* Y₂CuSn (space group P4/mmm): HSE06 bulk modulus 66 GPa
* Sc₂ZnSnO₆ (space group R3), under uniaxial strain of +1% in the [0001] direction: PBEsol (remark: without LO-TO splitting) highest zone-center phonon frequency 631 cm-1
* RhAl₃ (space group P6₃/mmc): LDA volume 14.9 Å³/atom
* TiSiO4 (space group I-4): rigid-ion Morse (force field) shear modulus (Hill average) 34.39 GPa, Young's modulus (Hill average) 93.32 GPa, elastic constant C11 132.7 GPa, elastic constant C12 96.51 GPa, elastic constant C44 52.79 GPa, Poisson's ratio (Hill average) 0.357
* AlGa₃Se₄F₄ (space group P3m1): PET-MAD-S 1.6+D3(BJ) (machine-learned potential) shear modulus (Hill average) 19.02 GPa, Young's modulus (Hill average) 47.64 GPa, elastic constant C11 86.48 GPa, elastic constant C12 29.55 GPa, elastic constant C13 13.95 GPa, elastic constant C33 35.25 GPa
* Cu6S2Se (space group I4/mmm): LDA volume 14.0 Å³/atom
* In₂Al₅P₃As₄ (space group R3m): PBEsol lowest optical phonon at the zone centre (negative if imaginary) 32.74 cm⁻¹
* TaZrCGe (space group P6̄m2): HSE12s calculated band gap 0.00 eV